Computed values

Ba2YO3Br (space group P4/nmm)
functional: r2SCAN meta-GGA
distance to the next valence band: 0.00 eV

Ce₃Th₂O₉ (space group #8)
functional: r2SCAN+U
mean Bader basin volume (Ce): 17.8 Å³
mean Bader basin volume (Th): 17.3 Å³
mean Bader basin volume (O): 14.3 Å³